Calculated properties

With DFT-PBEsol, we obtain for the (110) surface of LiGaO2 in I-42d (7.9 Å film) a conduction band minimum below the vacuum level of 3.63 eV.